Calculated properties

compound  symmetry  theory  result
monoclinic ordered La2Sn0.5Si0.5  No. 11  r2SCAN  average volume of lanthanum atoms by Bader partitioning 27.8 Å3; average volume of tin atoms by Bader partitioning 43.3 Å3; average volume of silicon atoms by Bader partitioning 33.3 Å3
tetragonal Ruddlesden-Popper Sr3Hf2O7  -  r2SCAN  average volume of strontium atoms by Bader partitioning 17.4 Å3; average volume of hafnium atoms by Bader partitioning 9.5 Å3; average volume of oxygen atoms by Bader partitioning 15.0 Å3
rhombohedral Ba2BiCl (barium bismuth chloride)  No. 166  r2SCAN+rVV10  average volume of barium atoms by Bader partitioning 31.2 Å3; average volume of bismuth atoms by Bader partitioning 59.8 Å3; average volume of chlorine atoms by Bader partitioning 35.9 Å3
tetragonal intermetallic ZrTa2W  No. 123  r2SCAN  average volume of zirconium atoms by Bader partitioning 16.6 Å3; average volume of tantalum atoms by Bader partitioning 19.1 Å3; average volume of tungsten atoms by Bader partitioning 19.6 Å3
monoclinic NH4Ni(HCO2)Cl2  No. 15  r2SCAN+U+rVV10  average volume of nitrogen atoms by Bader partitioning 15.9 Å3; average volume of hydrogen atoms by Bader partitioning 3.3 Å3; average volume of nickel atoms by Bader partitioning 9.6 Å3; average volume of carbon atoms by Bader partitioning 6.7 Å3; average volume of oxygen atoms by Bader partitioning 15.1 Å3; average volume of chlorine atoms by Bader partitioning 28.4 Å3
trigonal Hf2TiC3 (hafnium titanium carbide)  No. 164  r2SCAN  average volume of hafnium atoms by Bader partitioning 10.9 Å3; average volume of titanium atoms by Bader partitioning 8.2 Å3; average volume of carbon atoms by Bader partitioning 13.5 Å3
Co3Ni4Pt4  Immm  r2SCAN  average volume of cobalt atoms by Bader partitioning 10.0 Å3; average volume of nickel atoms by Bader partitioning 10.4 Å3; average volume of platinum atoms by Bader partitioning 16.6 Å3
orthorhombic MgCu2Si (magnesium copper silicide)  No. 63  r2SCAN  average volume of magnesium atoms by Bader partitioning 6.0 Å3; average volume of copper atoms by Bader partitioning 16.6 Å3; average volume of silicon atoms by Bader partitioning 18.3 Å3